PBE+D3(BJ) gives a sheet of BiSb3Te6 (space group Cm) (2 layers) an electron affinity χ of 4.15 eV.

r2SCAN gives the neutral Bi_{Sb} defect in a sheet of Bi1 Ge1 Sb1 Se4 (cell size N_atoms = 28) (remark: doubtful) a VBM depth below vacuum of 4.86 eV.

PBE+D4 predicts that the (11-20) surface of Ag1 Au1 Bi2 Sr2 (space group No. 187) (9.8 Å thick layer) (remark: doubtful: it includes the strain energy of another functional's geometry) has a surface formation energy of 0.72 J m-2.

PBE gives the (001) surface of rock-salt ScP (space group Fm-3m) (15.9 Å film) an average nearest-neighbor distance of 2.629 Å, a geometric slab thickness excluding atomic radii of 13.45 Å and a separation of the closest pair of atoms of 2.572 Å.